First-principles data

formula; symmetry; case; theory; valence band maximum below the vacuum level [eV]; observed
Cs2PoCl2Br4; I4/mmm; (101) surface, 18.8 Å film; HSE; 6.90; -
monoclinic Al2Te5 (aluminum telluride); C2/m; two-dimensional crystal, 2 layers; rVV10; 4.97; -
CdZn3Se2Te2; P3m1; (11-20) surface, 6.3 Å film; rMS-RPBEl; 5.55; -
HgZnS2; Pna21; (010) surface, 11.9 Å film; GGA-PBEsol; 5.84; -
tetragonal zinc diarsenide(001) surface; P4_32_12; 4.8 Å film; HSE; 5.23; -
monoclinic Y2ScAlO6 (yttrium scandium aluminum oxide); P2_1/c; (010) facet, 8.3 Å film; WC; 5.92; -
KCuCl2; R-3m; (10-10) surface, 9.8 Å film; GGA-PBEsol; 4.23; -
orthorhombic Ag2SnSe3 (silver tin selenide); Fdd2; (010) facet, 6.4 Å film; GGA-PBEsol; 5.16; -
tetragonal Ba2TeH2(100) surface; I4/mmm; 13.0 Å film; HISS+SOC; 2.75; -
orthorhombic Ba2HgAsBi(110) surface; Cmc2_1; 9.2 Å film; HSE; 2.82; -
fluorite calcium difluoride(311) surface; -; 4.9 Å film; r2SCAN+D4; 6.94; CaF2 (Fm-3m): ionisation energy 11.96 eV (printed as work function, Fermi energy plus half the gap)
antiperovskite Sr3GeO(001) surface; Pnma; 10.6 Å film; PBEsol+D3; 0.58; -